Simulation summary

Within HISS, D022 Al3V (remark: without LO-TO splitting) is found to have a highest phonon wavenumber at q = 0 (without LO–TO splitting) of 410 cm-1.

Within DFT-r2SCAN, Ga3In3P4Sb2 in P3m1, No. 156 (remark: without LO-TO splitting) is found to have a highest phonon wavenumber at q = 0 (without LO–TO splitting) of 361 cm-1.

AsB4N2P in Pm, No. 6 (at p = 3 GPa) was studied in GFN1-xTB (tight binding) (remark: without LO-TO splitting), where its highest phonon wavenumber at q = 0 (without LO–TO splitting) equals 985 cm-1.

Within rVV10, intermetallic Mg2ScPb in P4/mmm, No. 123 (remark: without LO-TO splitting) is found to have a highest phonon wavenumber at q = 0 (without LO–TO splitting) of 243 cm-1.

Within PET-MAD-S 1.6 (machine-learned potential), LaPdZnGe2 (lanthanum palladium zinc germanide) in I-4m2, No. 119 (-1% isotropic strain within the (110) plane) (remark: without LO-TO splitting) is found to have a highest phonon wavenumber at q = 0 (without LO–TO splitting) of 225 cm-1.

Cd3SSe4Sn2 in R3m, No. 160 was studied in PET-OMat-S (machine-learned potential) (remark: without LO-TO splitting), where its highest phonon wavenumber at q = 0 (without LO–TO splitting) equals 188 cm-1.

Si4GeSn3 in Pmm2 (at 1 GPa) was studied in GFN1-xTB (tight binding) (remark: without LO-TO splitting), where its highest phonon wavenumber at q = 0 (without LO–TO splitting) equals 488 cm-1.

Within DFT (LDA), PdNiTe4 (palladium nickel telluride) in P2/m, No. 10 (remark: without LO-TO splitting) is found to have a highest phonon wavenumber at q = 0 (without LO–TO splitting) of 227 cm-1.